* KCl2 (#139): r2SCAN meta-GGA enthalpy of formation -1.53 eV atom⁻¹
* Sr2CAs2ClBr (#8), -0.5% uniaxial strain parallel to [010]: WC atomic volume 28.5 Å³ per atom
* MgZrTiO5 (#36): mBEEF ΔH_mix relative to MgTi2O5 (Cmcm) and MgZr2O5 (Cmcm) 13.60 meV atom⁻¹
* Hg2Zn4TeSSe4 (C2): DD-r2SCANH theoretical minimum direct band gap 1.443 eV
* Mg5ZnS2Se2Te2 (#1): r2SCAN meta-GGA lowest optical phonon frequency at Γ (imaginary shown as negative) 52.68 cm-1
* Ag4Al (#71): r2SCAN meta-GGA ΘD (elastic) 238.9 K
* Sr2InO3Cl (P4/nmm): DFT (PBEsol) enthalpy of formation -2.36 eV atom⁻¹
* Li3Al (#225): DFT (PBEsol) D_calc 1.199 g/cm3, mean nearest-neighbour (NN) spacing 2.780 Å, a-axis length 6.421 Å, mean distance d_avg of the 8 nearest atoms from the Li site 2.780 Å